{"formula": "tetragonal TaIrCoAl", "sg": "P4mm", "xc": "r2SCAN", "mean density of states in a window of roughly ±0.2 eV centred on EF [states/eV per atom]": 0.573, "avg. Fermi velocity vF [10⁵ m/s]": 4.722}
{"formula": "FePtPdNi", "sg": "R3m", "xc": "LAK", "mean density of states in a window of roughly ±0.2 eV centred on EF [states/eV per atom]": 0.831, "avg. Fermi velocity vF [10⁵ m/s]": 3.875, "spin polarization near EF [%]": -64.65, "max. atomic spin moment ms [μB]": 3.184}